DFT results

crystal; space group; case; theory; valence band maximum below the vacuum level [eV]
(110)-oriented tetragonal Ag2AlBSe4 surface; I-4, tetragonal; terminated by Se over AgAl, from the bulk band edges; HSE06 hybrid DFT; 6.09